Computed values

vdW-DF-cx predicts that an As-for-S substitution (As_S) in rocksalt MgS [Fm-3m] (6.25% As doping) has a theoretical widest gap near the Fermi level of 2.255 eV and a theoretical gap between filled and empty levels of 0.000 eV.
DFT (PBEsol) gives Be3LaYAs4 [P-6m2] (remark: doubtful: the cell and its end members may not have kept one structure) an energy of mixing from Be3La2As4 and Be3Y2As4 in the P-6m2 structure of 21.99 meV/atom.